[rev-vdW-DF2//r2SCAN+rVV10] amorphous HfO2 with 6.7 OH per nm², after replacing 3.3 OH per nm² by Br, 1.20 nm² cell (remark: a rebuilt layer, which a real surface needn't reach; one patch of a glass that a learned potential made): shift of the vacuum level from the unmodified surface (against the potential deep in the slab) = 1.48 eV
[r2SCAN+rVV10] rearranged bare β-Si3N4(0001) after 3-for-1 replacement of nitrogen by chlorine (1.3 N replaced per nm²), cell area 1.50 nm² (remark: a rebuilt layer, which a real surface needn't reach): shift of the vacuum level from the unmodified surface (against the potential deep in the slab) = 0.29 eV
[r2SCAN+rVV10] hydroxylated α-Al2O3(0001), with 15.3 bridging OH per nm², after adsorbing 2.9 HF per nm², 1.37 nm² cell (remark: a rebuilt layer, which a real surface needn't reach): shift of the vacuum level from the unmodified surface (against the potential deep in the slab) = 0.90 eV
[HSE06//r2SCAN+rVV10] AlN(10-10), with one F on each top Al and one H on each top N, after adsorbing 6.5 HF per nm², cell area 0.93 nm² (remark: a rebuilt layer, which a real surface needn't reach): shift of the vacuum level from the unmodified surface (against the potential deep in the slab) = -0.73 eV
[RPBE//r2SCAN+rVV10] MgO(111) (hydroxylated, initial bridging OH: 13.1 nm⁻², HF adsorbed: 4.4 nm⁻²), cell area 0.92 nm² (remark: a rebuilt layer, which a real surface needn't reach): shift of the vacuum level from the unmodified surface (against the potential deep in the slab) = 2.38 eV
[HSE06//r2SCAN+rVV10] H-covered bixbyite In2O3(111) (20.3 H/nm², initially bare), cell area 1.78 nm² (remark: a rebuilt layer, which a real surface needn't reach; electrons probably enter the slab's conduction band, so it's sensitive to the cell and method): shift of the vacuum level from the unmodified surface (against the potential deep in the slab) = -0.99 eV
[HSE06//r2SCAN+rVV10] Si0.5Ge0.5(100)-(2×1), one H per dimer atom, with 2.4 HF nm⁻² adsorbed, cell area 1.23 nm² (remark: a rebuilt layer, which a real surface needn't reach; one random arrangement of the alloy; r2SCAN+rVV10 missed its lab check on level shifts): shift of the vacuum level from the unmodified surface (against the potential deep in the slab) = 0.45 eV
[r2SCAN+rVV10] clean rutile TiO2(110) surface after O → 2 F exchange at 7.8 O sites per nm², cell area 1.15 nm² (remark: a rebuilt layer, which a real surface needn't reach; sensitive to the slab's thickness): shift of the vacuum level from the unmodified surface (against the potential deep in the slab) = 1.45 eV
[rev-vdW-DF2//r2SCAN+rVV10] mixed H/Cl-terminated Si(110), made from the one-H-per-top-Si-atom surface by replacing 2.4 H per nm² with Cl, cell area 1.25 nm² (remark: r2SCAN+rVV10 missed its lab check on level shifts): shift of the vacuum level from the unmodified surface (against the potential deep in the slab) = 0.46 eV
[rev-vdW-DF2//r2SCAN+rVV10] reorganized amorphous SiO2 surface with F after removal of 2.1 O/nm² and addition of 2 F in place of each, cell area 1.45 nm² (remark: one patch of a glass that a learned potential made): shift of the vacuum level from the unmodified surface (against the potential deep in the slab) = 0.05 eV
[RPBE//r2SCAN+rVV10] monolayer MoS2, after adsorbing 11.5 Cl per nm², 1.40 nm² cell (remark: a rebuilt layer, which a real surface needn't reach): shift of the vacuum level from the unmodified surface (against the potential deep in the slab) = 0.84 eV
[RPBE//r2SCAN+rVV10] wurtzite ZnO(0001), hydroxylated at 5.6 bridging OH per nm², with Cl substituted for 0.9 OH per nm², cell area 1.08 nm² (remark: a rebuilt layer, which a real surface needn't reach; the polar slab has an unscreened field): shift of the vacuum level from the unmodified surface (against the potential deep in the slab) = 0.71 eV
[HSE06//r2SCAN+rVV10] bare buckled-dimer Ge(100), p(2×2) cell, following chlorine adsorption to 4.7 × 10¹⁴ cm⁻², cell area 1.28 nm² (remark: r2SCAN+rVV10 missed its lab check on level shifts): shift of the vacuum level from the unmodified surface (against the potential deep in the slab) = 1.28 eV
[rev-vdW-DF2//r2SCAN+rVV10] surface-hydroxylated m-ZrO2(-111) having 4.5 bridging hydroxyls (OH) per nm² and then taking up 6.0 HCl/nm², cell area 1.33 nm² (remark: a rebuilt layer, which a real surface needn't reach): shift of the vacuum level from the unmodified surface (against the potential deep in the slab) = 1.54 eV
[rev-vdW-DF2//r2SCAN+rVV10] 4H-SiC(0001), with one H on each top Si atom, after adsorbing 6.1 O per nm², 0.98 nm² cell (remark: a rebuilt layer, which a real surface needn't reach; on the hexagonally stacked one of this polytype's two terraces; r2SCAN+rVV10 missed its lab check on level shifts; this coverage is unstable against its neighbours, or a lower structure was missed): shift of the vacuum level from the unmodified surface (against the potential deep in the slab) = -1.97 eV
[HSE06//r2SCAN+rVV10] initially bare bixbyite Y2O3(111), after replacing 0.5 O per nm² by 2 Cl each, 1.94 nm² cell: shift of the vacuum level from the unmodified surface (against the potential deep in the slab) = 0.34 eV